At the PBEsol against the same mixture relaxed again level, MgVOsIr (F-43m) (compare: mixture) shows an E(compound) − E(competing-phase mixture) in PBEsol of 51 meV atom⁻¹.
According to PBEsol against the same mixture relaxed again, Cs11Sb3O13 (P1) (compare: mixture) has an E(compound) − E(competing-phase mixture) in PBEsol of 33 meV atom⁻¹.
At the PBEsol against the same mixture relaxed again level, Nb13Co11Ge12 (Pm) (compare: mixture) shows an E(compound) − E(competing-phase mixture) in PBEsol of 73 meV atom⁻¹.
According to PBEsol against the same mixture, Pt5Ga3 (Cmmm) (compare: mixture) has an E(compound) − E(competing-phase mixture) in PBEsol of 1 meV atom⁻¹.
According to PBEsol against the same mixture relaxed again, La2N3H3 (C2/m) (compare: mixture) has an E(compound) − E(competing-phase mixture) in PBEsol of -14 meV atom⁻¹.
At the PBEsol against the same mixture relaxed again level, LiLaAg15Ga8Al7Se32 (P2) (compare: mixture) shows an E(compound) − E(competing-phase mixture) in PBEsol of 26 meV atom⁻¹.
At the PBEsol against the same mixture relaxed again level, Lu14Si14O47 (Cm) (compare: mixture) shows an E(compound) − E(competing-phase mixture) in PBEsol of 36 meV atom⁻¹.
At the PBEsol against the same mixture level, Lu2InSi2 (P4/mbm) (compare: mixture) shows an E(compound) − E(competing-phase mixture) in PBEsol of 31 meV atom⁻¹.
At the PBEsol against the same mixture relaxed again level, NaCu6Rh9O18 (P31m) (compare: mixture) shows an E(compound) − E(competing-phase mixture) in PBEsol of 20 meV atom⁻¹.
At the PBEsol against the same mixture relaxed again level, Sc6Hf2WC8 (P-31m) (compare: mixture) shows an E(compound) − E(competing-phase mixture) in PBEsol of 46 meV atom⁻¹.